DFT results

Within DFT (r2SCAN), tetragonal CaAl2HfO6 in P4/mmm, No. 123 is found to have a volume of 9.7 Å³/atom.
Pt2Co2SiPd3 in Pm was studied in DFT (PBEsol), where its density of states within about 0.2 eV of the Fermi level equals 0.954 states/eV per atom, its spin polarisation near the Fermi level equals -57.49 % and its largest spin moment on one atom equals 1.822 μB.